Computed values

amorphous In-Ga-Zn oxide (In:Ga:Zn = 2:2:1), Ga atom (bonded to 5 O at 1.87 to 1.98 Å), defect-free, quenched sample 8 by LAK on r²SCAN geometries (remark: such values missed their lab check; a learned potential made the glass) => quadrupole coupling C_Q of ⁷¹Ga 5.9 MHz
substitutional Hf on one Al site 4.0 Å below the Al-terminated Al<sub>3</sub>Ta(110) surface by BEEF-vdW on rescaled rev-vdW-DF2 geometries (remark: the same calculation in rev-vdW-DF2 missed its lab check on pure metals) => substitution energy (Hf taken from solid Hf, Al returned to solid Al) 0.71 eV
diamond cubic Si, nearest-neighbor S<sub>Si</sub>–N<sub>Si</sub> pair, charge +1, C3v symmetry, local vibrational mode: the only one, 2-fold degenerate by DFT-r2SCAN => isotope shift of the harmonic wavenumber (¹⁵N in place of ¹⁴N at the defect's N) -17.9 cm-1
3C-SiC, point defect Sc<sub>C</sub>, charge +3, Sc relaxed off the site, like an interstitial beside a vacancy by DFT-HSE06 (remark: from a small supercell, whose images affect the defect strongly) => distance from Sc to Si (the 2 nearest Si among the neighbors of Sc and of its starting site) 2.27 Å, distance from Sc to C (the 4 nearest C among the neighbors of Sc and of its starting site) 2.46 Å, distance from Sc to Si (the 3rd to 4th nearest Si among the neighbors of Sc and of its starting site) 2.76 Å
gaseous CH3CHCH2CH2P(O)(OH)2 by ωB97M-V//ωB97X-D3(BJ) (remark: not checked against measurements) => adiabatic ionization energy (the cation is rearranged) 5.52 eV
pristine Cu(111), surface Cu atom (bonded to 9 Cu, and to C of the adsorbate; 0.1 Å above the adsorbate-free surface's top heavy atom; one of 2 alike) beside intact adsorbed CoCp(CO)2, coverage 1.14 per nm² by r²SCAN ΔSCF on r²SCAN+rVV10 geometries (remark: its lab check passed, but had no case like this) => core-level Cu 2p3/2 binding energy (from the Fermi level, calibrated to one measured line) 933.14 eV, core-level Cu 2p3/2 binding-energy shift (relative to the substrate's own line) 0.34 eV, initial-state part of the Cu 2p3/2 shift (relative to the substrate's own line) 0.51 eV, final-state (screening) part of the Cu 2p3/2 shift (relative to the substrate's own line) -0.17 eV
bare Ru(0001) surface, reaction Ru(cymene)(chd) → Ru(cymene)* + chd* (Ru(cymene)(chd) = (1,3-cyclohexadiene)(p-cymene)ruthenium) at a full inhibitor layer of butanethiol (bound by BuSH → C4H9S* + ½ H2; 5.7 per nm²), less one molecule per cell,, 1.57 nm² cell, gas at 10 Pa by transition-state theory on optB88-vdW//r²SCAN+rVV10 (remark: not checked against measurements; from a constrained structure, not a true saddle; with estimated vibrations) => log10 of the rate constant of the reaction from the adsorbed state in s⁻¹ (250 °C) -46.2
C at the symmetric Σ9 (221)[1-10] tilt GB in Mo (bcc), interstitial, 3.36 solute atoms per nm² by DFT-r2SCAN => shortest C-Mo distance 2.09 Å, Bader charge of the C solute -1.53 e, expansion normal to the boundary, relative to the clean one 0.14 Å
clean NiAl(110) surface, MoCl5 adsorbed on a full inhibitor layer of aniline (bound by aniline → C6H6N* + ½ H2; 4.3 per nm²), less one molecule per cell,, 0.92 nm² cell by transition-state theory on optB88-vdW//r²SCAN+rVV10 (remark: not checked against measurements; the inhibitors move aside, over an unknown barrier; with estimated vibrations) => Arrhenius activation energy of molecular desorption (400 °C) 2.12 eV, log10 of the rate constant of molecular desorption in s⁻¹ (250 °C) -2.7, log10 of the rate constant of molecular desorption in s⁻¹ (400 °C) 1.9, log10 of the rate constant of molecular desorption in s⁻¹ (550 °C) 4.8
orthorhombic V<sub>2</sub>P in Pnma, no. 62, r2SCAN structure, axes b < a < c by PBEsol + Boltzmann transport with a constant relaxation time (remark: the same calculation in r2SCAN missed its lab check on Hall coefficients for a constant mean free path) => ordinary weak-field Hall coefficient at 295 K (negative if electron-like) (field along a) -1.98 ×10⁻¹⁰ m³/C, ordinary weak-field Hall coefficient at 295 K (negative if electron-like) (field along b) -2.66 ×10⁻¹⁰ m³/C, ordinary weak-field Hall coefficient at 295 K (negative if electron-like) (field along c) -1.47 ×10⁻¹⁰ m³/C, ordinary weak-field Hall coefficient at 295 K (negative if electron-like) (averaged over directions) -2.04 ×10⁻¹⁰ m³/C
hydroxylated (0001) surface of α-Al<sub>2</sub>O<sub>3</sub> with a bridging OH coverage of 15.3 per nm², ordered monolayer of the aminosilane C14H16F17NSi (O-H* + R-SiMe2(NMe2) → O-SiMe2R* + HNMe2, R = 1H,1H,2H,2H-perfluorodecyl) by rev-vdW-DF2 (remark: this kind of calculation missed its lab check) => packing density with the lowest energy per molecule (out of 2.04, 2.56 and 3.41) 2.04 molecules/nm²
free pair of neutral chromium and technetium atoms, lowest electronic state found, head-on collision, by centre-of-mass energy by scalar-relativistic PBE0 (remark: not checked against measurements) => distance of closest approach (at 1 eV) 1.595 Å, distance of closest approach (at 3 eV) 1.508 Å, distance of closest approach (at 10 eV) 1.367 Å, distance of closest approach (at 30 eV) 1.204 Å, distance of closest approach (at 100 eV) 0.990 Å, distance of closest approach (at 300 eV) 0.794 Å
CH<sub>3</sub>N(CH<sub>2</sub>)CH<sub>2</sub>_ads on platinum (111) by rev-vdW-DF2 (remark: this method missed its lab check) => formation energy (against CH4(g), NH3(g) and H2(g)) 1.81 eV
t-Hf<sub>0.5</sub>Zr<sub>0.5</sub>O<sub>2</sub> (110) slab in vacuum (P42/nmc, 6 cation layers), indexed on a 3.6 × 3.6 × 5.2 Å cell, Hf and Zr in alternate planes, with 4 H2O taken up on each face per 26 Å² cell by one-shot HSE06 on r²SCAN+rVV10 orbitals and geometries (remark: not checked against measurements; some molecules are loosely bound and turn easily; sensitive to the arrangement of H; the k-mesh can miss a band edge) => electron affinity (from the bulk band edge, mean of both faces) 1.38 eV
the gas-phase reaction Al(CH3CH(CH2)CH3)3 → Al(CH3CH(CH2)CH3)2 + CH3CH(CH2)CH3 by a collision-limit estimate on r²SCAN-D4//PBE0-D3(BJ) with Lindemann falloff (remark: not checked against measurements) => log10 of an upper bound on the rate constant in s⁻¹ (300 °C, in 100 Pa of N2) -6.0
monoclinic (P21/c) HfO2 with Al on 12.5% of the cation sites and Ta on 12.5% of the cation sites, stress-free, one quasi-random Hf24Al4Ta4O64 cell by r²SCAN+rVV10 => effective coordination number of Al 5.2, mean bond length of Al 1.928 Å, effective coordination number of Hf 6.6, mean bond length of Hf 2.113 Å, effective coordination number of Ta 6.4, mean bond length of Ta 2.030 Å